Calculated properties

PBE+D3(BJ) run on orthorhombic HfZrF₈ (C222) finished: enthalpy of formation = -3.65 eV per atom
GGA-PBE run on InGaPAs (Pmm2) finished: enthalpy of formation = -0.28 eV per atom
MACE-MPA-0+D3(BJ) (machine-learned potential) run on orthorhombic AlB₃N₃As (Pmm2) finished: enthalpy of formation = -0.45 eV per atom
PET-OMat-S (machine-learned potential) run on orthorhombic NbPt₂Si₃ (Pmc2₁) finished: enthalpy of formation = -0.63 eV per atom
GGA-PBE run on HfSn2S6, sheet finished: enthalpy of formation = -0.76 eV per atom
MACE-MPA-0 (machine-learned potential) run on monoclinic Ba₂LaAg₅S₆ (C2/m) finished: enthalpy of formation = -1.07 eV per atom
GGA-PBEsol run on MgY4P4O (P-43m) finished: enthalpy of formation = -1.47 eV per atom
GGA-PBE run on orthorhombic Na₂FBr (Pmmn) finished: enthalpy of formation = -2.09 eV per atom
PET-OMat-S (machine-learned potential) run on orthorhombic Y₂Ru₂GeSi (Pmn2₁) finished: enthalpy of formation = -0.77 eV per atom
LDA run on trigonal Ge₂VBiS₅ (P3m1) (remark: doubtful: it includes the strain energy of another functional's geometry) finished: enthalpy of formation = -0.42 eV per atom
MACE-MPA-0 (machine-learned potential) run on cubic silicon dioxide (P2₁3) finished: enthalpy of formation = -2.98 eV per atom; vs observed: SiO2 (α): formation enthalpy -910.7 kJ/mol (single crystal, 298.15 K, calorimetry)
SCAN run on tetragonal tantalum arsenide (I4₁md) (remark: doubtful: it includes the strain energy of another functional's geometry) finished: enthalpy of formation = -0.58 eV per atom
PET-OMAD-S (machine-learned potential) run on AlSc4InN6 (C2/m) finished: enthalpy of formation = -1.52 eV per atom
SevenNet-0 (machine-learned potential) run on rhombohedral Zr₃TiO₈ (R3̄m) finished: enthalpy of formation = -3.19 eV per atom
SevenNet-0 (machine-learned potential) run on RuCuAl2 (P4/mmm) finished: enthalpy of formation = -0.56 eV per atom
r²SCAN run on rhombohedral NbTiAl₁₀ (R3̄) finished: enthalpy of formation = -0.24 eV per atom
PET-OMAD-S (machine-learned potential) run on B3NPAs (P3m1) finished: enthalpy of formation = -0.10 eV per atom
MACE-MPA-0+D3(BJ) (machine-learned potential) run on trigonal Cd₂HgZn₃Te₆ (P3m1) finished: enthalpy of formation = -0.31 eV per atom
MACE-MPA-0 (machine-learned potential) run on monoclinic NaBiO₂ (C2/m) finished: enthalpy of formation = -1.41 eV per atom
GGA-PBEsol run on trigonal ScAlBN₃ (P3m1) finished: enthalpy of formation = -1.01 eV per atom
rSCAN run on orthorhombic PdPtGe₂ (Pmn2₁) (remark: doubtful: it includes the strain energy of another functional's geometry) finished: enthalpy of formation = -0.45 eV per atom
r²SCAN run on orthorhombic Nb₃HfO₈ (Immm) finished: enthalpy of formation = -2.99 eV per atom
GGA-PBEsol run on Pb2STe (P4/mmm) finished: enthalpy of formation = -0.37 eV per atom
PET-OMat-S (machine-learned potential) run on trigonal TiTa₄NbC₆ (P3m1) finished: enthalpy of formation = -0.68 eV per atom